{"compound": "hydrogen-terminated silicon (111) with one hydrogen atom on every surface atom", "system": "band of the antisymmetric deformation of CH3 bonded to N (mixed with the umbrella of CH3 bonded to N; the lower in wavenumber of 2 such; 3 modes per cell) at the reacting site after the step Si-H* + Hf(NEtMe)4 → Si-Hf(NEtMe)3* + HNEtMe, cell area 1.2 nm²", "method": "DFT-PBEsol", "remark": "not checked against measurements; the product may have lower forms", "I_IR per cell (E ⊥ surface) [km/mol]": 6.9}
{"compound": "m-ZrO₂", "system": "point defect Rh_Zr", "method": "hybrid DFT (HSE06)", "shortest Rh–O bond length, q = +3 [Å]": 1.81, "Rh off-site displacement, q = +3 [Å]": 0.43, "shortest Rh–O bond length, q = +1 [Å]": 1.82, "Rh off-site displacement, q = +1 [Å]": 0.31, "shortest Rh–O bond length, q = 0 [Å]": 1.91, "Rh off-site displacement, q = 0 [Å]": 0.25}
{"compound": "In₂O₃ in the amorphous phase", "system": "O atom (neighbours In at 2.04 Å (which has 5 O), In at 2.07 Å (5 O), In at 2.16 Å (5 O); 2.89 Å from the defect) at an O vacancy (charge 0; the missing O was bonded to 4 In; nearest metals In at 1.6 Å, In at 2.1 Å, In at 2.1 Å and In at 2.7 Å)", "method": "LAK ΔSCF on r²SCAN geometries", "remark": "not checked against measurements; a learned potential made the glass; it may ionize in a larger cell", "O 1s core-level binding energy shift relative to the O average in the defect-free film [eV]": 0.26}
{"compound": "bare Ru(0001)", "system": "reaction Hf(NMe2)4 → C8H23HfN4* + H* (by C-H scission; Hf(NMe2)4 = tetrakis(dimethylamido)hafnium) at a full inhibitor layer of 1,3-dimethylimidazol-2-ylidene (bound by IMe → C5H7N2* + ½ H2; 3.8 per nm²), 1.57 nm² cell, gas at 10 Pa", "method": "transition-state theory on r²SCAN+rVV10", "remark": "not checked against measurements; a higher saddle may lie on the way; with estimated vibrations", "activation energy of the reaction from the adsorbed state, from the local Arrhenius slope at 250 °C [eV]": 2.79, "base-10 logarithm of the Arrhenius A factor for reaction from the adsorbed precursor state in s⁻¹ at 250 °C": 8.6, "base-10 logarithm of the unimolecular rate constant from the adsorbed state in s⁻¹ at 250 °C": -18.3, "log10 of the reactive sticking coefficient at 250 °C": -31.4}
{"compound": "aqueous cleavage of the Si-Si bond of SiH2(OH)-SiH2PH2 (a cluster model of phosphorus-doped silicon) by F⁻", "system": "3 additional explicit H₂O, etchant at 1 mol L⁻¹, associative reaction path", "method": "PBE0-D3(BJ)/SMD//B3LYP-D4", "remark": "this method missed its lab check", "Gibbs free energy of the product complex relative to the separated reactants at 25 °C [kJ/mol]": -43.7}
{"compound": "Hf(NMe2)4 adsorbed on bare β-Mo2N(001)", "system": "0.69 intact molecules per nm²", "method": "vdW-DF2", "remark": "the surface is metastable, as it has a lower form", "shortest bond from adsorbate Hf to surface N [Å]": 2.33}
{"compound": "molybdenite (MoS₂)", "space_group": "P6₃/mmc, No. 194", "system": "point defect Ce_Mo, atoms exchanged with reservoirs of the pure elements", "method": "hybrid DFT (HSE06)", "remark": "a hybrid suits this metal reservoir poorly; not checked against measurements", "midgap formation energy [eV]": 0.06, "energetically most favorable charge state, Fermi level halfway between VBM and CBM [e]": -2, "E_form at the VBM (q = -1) [eV]": 0.79, "E_form at the VBM (q = -2) [eV]": 1.51}
{"compound": "Rh₂Si", "space_group": "Pnma, No. 62", "system": "point defect V_Si", "method": "r²SCAN + transition-state theory with r²SCAN vibrations", "remark": "this method missed its lab check on diffusion in compounds; a lower path may exist", "log10 D_d ∥ c (defect diffusivity in cm²/s, T = 300 °C)": -27.9}